{"compound": "clean GaN(10-10) surface", "system": "ordered monolayer of the phosphonic acid C11H25O4P (R-PO(OH)2 → RPO3H* + H*, R = 11-hydroxyundecyl, H* on a surface anion), 2.43 molecules per nm², 2 per cell", "method": "r²SCAN+rVV10 on rev-vdW-DF2 geometries", "remark": "not checked against measurements; protons moved, so the layer isn't quite the equation's product", "reaction energy per molecule relative to the uncoated surface and gas-phase molecules (negative = favorable) [eV]": -6.33}
{"compound": "decomposition of adsorbed Ru(C6H6)(chd) to adsorbed Ru(C6H6) and adsorbed 1,3-cyclohexadiene on Ru(10-15)", "system": "chd: 1,3-cyclohexadiene", "method": "harmonic transition-state theory on rev-vdW-DF2", "remark": "this method missed its lab check on barriers; an adsorbate's ring lies on the surface, and has nearly left its metal; the barrier may be too low, as DFT didn't follow the whole path; DFT didn't follow the whole path", "base-10 logarithm of the forward reaction rate constant in s⁻¹ at 200 °C": 9.8, "base-10 logarithm of the forward reaction rate constant in s⁻¹ at 300 °C": 10.3, "base-10 logarithm of the forward reaction rate constant in s⁻¹ at 400 °C": 10.7}